DFT results

With DFT (PBEsol), we obtain for the (010) face of Ni5Mg (space group Cmmm) (film thickness 10.7 Å) a surface energy of 2.72 J/m2. Calculations on the (010) surface of Ba2ZnNAs (space group P21/m) (4.1 Å film) with hybrid DFT (HSE06) yield a surface energy of 0.49 J/m2. Calculations on the (110) face of RhRuZrMg (space group F-43m) (film thickness 6.7 Å) with DFT (r2SCAN) yield a surface energy of 2.02 J/m2. With DFT-LDA, we obtain for the (11-20) face of PtB (platinum monoboride) (space group P-3m1) (film thickness 9.2 Å) (remark: doubtful: it includes the strain energy of another functional's geometry) a surface energy of 2.20 J/m2. With r²SCAN+SOC, we obtain for the (11-20) surface of Zr4InGeN2 (space group P-6m2) (6.5 Å film) (remark: doubtful: it includes the strain energy of another functional's geometry) a surface energy of 1.65 J/m2. With PET-OMat-S (machine-learned potential), we obtain for the (111) surface of L12 PtNi3 (space group Pm-3m) (4.2 Å film) a surface energy of 1.81 J/m2. With DFT (PBEsol), we obtain for the (110) face of Al5Ni4Rh (space group P4/mmm) (film thickness 8.2 Å) a surface energy of 1.85 J/m2. Calculations on the (110) surface of HfPdAgIn (space group F-43m) (11.6 Å film) with DFT-LDA (remark: doubtful: it includes the strain energy of another functional's geometry) yield a surface energy of 1.65 J/m2. With PET-OMat-S (machine-learned potential), we obtain for the (110) face of Zn2PtCo (space group Fm-3m) (film thickness 10.4 Å) a surface energy of 1.42 J/m2. With r²SCAN+D3(BJ)-ATM, we obtain for the (100) surface of BaAu2SnSb (space group I-4m2) (9.4 Å film) a surface energy of 0.74 J/m2. With MEAM (force field), we obtain for the (110) face of B19 PtMo (film thickness 7.0 Å) a surface energy of 2.65 J/m2. With DFT (PBEsol), we obtain for the (110) face of Cu4AuY5 (space group P4/mmm) (film thickness 9.8 Å) a surface energy of 1.16 J/m2. Calculations on the (11-20) face of CuNiSrSi (space group R3m) (film thickness 4.0 Å) with DFT (PBEsol) yield a surface energy of 1.27 J/m2. With DFT (r2SCAN), we obtain for the (100) face of La2Mg5Ca (space group I4/mmm) (film thickness 7.4 Å) a surface energy of 0.75 J/m2. Calculations on the (100) surface of Ti8In (space group I4/mmm) (8.9 Å film) with hybrid DFT (HSE06) (remark: doubtful: it includes the strain energy of another functional's geometry) yield a surface energy of 2.33 J/m2. With PET-OMat-S (machine-learned potential), we obtain for the (101) face of VTi2Ge2 (space group P4/mbm) (film thickness 6.2 Å) a surface energy of 1.98 J/m2. With vdW-DF-cx, we obtain for the (11-20) face of KPF6 (potassium hexafluorophosphate) (space group R-3) (film thickness 11.0 Å) (remark: doubtful: it includes the strain energy of another functional's geometry) a surface energy of 0.30 J/m2. Calculations on the (110) face of IrMo (space group P4/mmm) (film thickness 7.7 Å) with MACE-MPA-0 (machine-learned potential) yield a surface energy of 3.10 J/m2. With HISS, we obtain for the (10-10) face of Cu4Ti3Si2 (space group P-62m) (film thickness 20.9 Å) (remark: doubtful: it includes the strain energy of another functional's geometry) a surface energy of 2.44 J/m2. Calculations on the (100) face of Al4GaN5 (space group I-4) (film thickness 3.5 Å) with PBEsol+D3(BJ) (remark: doubtful: it includes the strain energy of another functional's geometry) yield a surface energy of 4.18 J/m2. Calculations on the (0001) face of La2Se3 (lanthanum(III) selenide) (space group R-3c) (film thickness 13.0 Å) with PET-OMat-S (machine-learned potential) yield a surface energy of 0.23 J/m2. Calculations on the (100) face of Cu2AgMg (space group I-4m2) (film thickness 5.8 Å) with hybrid DFT (HSE06) (remark: doubtful: it includes the strain energy of another functional's geometry) yield a surface energy of 1.10 J/m2. Calculations on the (10-10) face of Ga2Cu3Pd4 (space group P-3m1) (film thickness 3.6 Å) with DFT (PBEsol) yield a surface energy of 1.74 J/m2. With PET-OMat-S (machine-learned potential), we obtain for the (100) face of Mn3Si (trimanganese silicide) (space group Pmmn) (film thickness 8.2 Å) a surface energy of 1.82 J/m2. With SevenNet-0+D3(BJ) (machine-learned potential), we obtain for the (110) face of CoCs3H6 (space group Fm-3m) (film thickness 9.3 Å) a surface energy of 0.29 J/m2. Calculations on the (110) face of W5NbTa4 (space group P4/mmm) (film thickness 9.1 Å) with hybrid DFT (HSE06) (remark: doubtful: it includes the strain energy of another functional's geometry) yield a surface energy of 3.15 J/m2. Calculations on the (110) face of ScMg5Ca4 (space group P4/mmm) (film thickness 10.7 Å) with MACE-MPA-0 (machine-learned potential) yield a surface energy of 0.57 J/m2. Calculations on the (11-20) face of Sn2HfMg (space group R-3m) (film thickness 8.3 Å) with DFT (r2SCAN) yield a surface energy of 0.87 J/m2. Calculations on the (11-20) face of Ni4Pt2Co (space group R3m) (film thickness 6.5 Å) with EAM (force field) yield a surface energy of 2.34 J/m2. Calculations on the (001) face of MoZrSi (space group Pnma) (film thickness 4.1 Å) with DFT (r2SCAN) yield a surface energy of 2.56 J/m2. Calculations on the (100) surface of CeSiO4 (space group I41/amd) (10.5 Å film) with hybrid DFT (HSE06) yield a surface energy of 0.72 J/m2. With HISS, we obtain for the (100) face of Au6HfMg5 (space group C2/m) (film thickness 7.0 Å) (remark: doubtful: it includes the strain energy of another functional's geometry) a surface energy of 0.90 J/m2.